formula & system & functional & remark & average interatomic distance in the bonds that stretch [Å] \\
\hline
a-SiO$_2$ surface at a coverage of 4.1 OH/nm² & band of the Si-O stretch of OH bonded to Hf and Si (mixed with the torsion of OH bonded to Si; 2 modes per cell) at the reacting site before the step O-H* + O-Hf(OH)3* → (O)2Hf(OH)2* + H2O (earlier: HfCl4 binds at O-H and loses Cl as HCl, then H2O replaces the grafted group's Cl with OH, releasing HCl (three times)), slab model with a cell area of 1.5 nm² & rev-vdW-DF2 & one small patch, and a learned potential made the glass & 1.655 \\